DFT results

With r2SCAN+U, we obtain for Mn(SO4)(OH) [C2/c, monoclinic] a maximum local moment m_max of 3.36 Bohr magnetons, a net magnetization of 0.00 T and an E(lowest non-FM order) − E(FM) of -9 meV per magnetic atom.
With r2SCAN, we obtain for NbC8 [P6/mmm, hexagonal] a maximum local moment m_max of 1.15 Bohr magnetons, a net magnetization of 0.26 T, a magnitude of the spin polarisation P at the Fermi energy of 8 % and an E(lowest non-FM order) − E(FM) of 12 meV per magnetic atom.
Calculations on Cs2Ag3ZrF12 [C2, monoclinic] with r2SCAN yield a maximum local moment m_max of 0.50 Bohr magnetons, a net magnetization of 0.00 T and an E(lowest non-FM order) − E(FM) of -61 meV per magnetic atom.
Calculations on Ti5Mn7N2 [I-4m2] with r2SCAN (remark: the magnetic order is undecided) yield a maximum local moment m_max of 3.02 Bohr magnetons, a net magnetization of 0.00 T and a magnitude of the spin polarisation P at the Fermi energy of 0.00 %.